DFT results

Within DFT-HSE06, PuAl2 in Fd-3m, No. 227 (remark: not the ground state) is found to have a volume per atom of 20.0 Å^3/atom.

Cr3Ir4 in I4/mmm, No. 139 was studied in DFT-r2SCAN, where its volume per atom equals 13.2 Å^3/atom.